r²SCAN+rVV10 run on initially clean a-InGaZnO4 after O → 2 F exchange at 0.9 O sites per nm², 1.16 nm² surface cell (remark: from a provisional projection; one patch of a glass that a learned potential made) finished: initial-state average ICOHP of the back bonds to O left unbroken, for surface Zn that gains 1 added F neighbours = -2.29 eV, mean ICOHP per intact Zn–O back bond in the modified surface, surface Zn carrying 1 added F = -2.06 eV
r²SCAN+rVV10 run on hydroxylated monoclinic HfO2(-111), with 2.3 terminal OH and 2.3 bridging OH per nm², after replacing 3.1 OH per nm² by F, 1.31 nm² cell (remark: from a provisional projection) finished: initial-state average ICOHP of the back bonds to O left unbroken, for surface Hf that gains 1 added F neighbours = -4.36 eV, mean ICOHP per intact Hf–O back bond in the modified surface, surface Hf carrying 1 added F = -4.33 eV